a single Ag adatom on Mo(211) by RPBE (remark: the same calculation in r2SCAN+rVV10 missed its lab check on barriers) -> surface migration energy by the hopping mechanism, easiest direction 0.169 eV, activation energy for surface diffusion by hopping, second-lowest-barrier direction 0.609 eV
individual tungsten atom adsorbed on the (111) surface of platinum under an equibiaxial compressive strain of 1.5% by RPBE (remark: not checked against measurements) -> surface migration energy by the hopping mechanism, easiest direction 0.264 eV, barrier for replacement of a surface-layer atom by the adatom (exchange process) 0.794 eV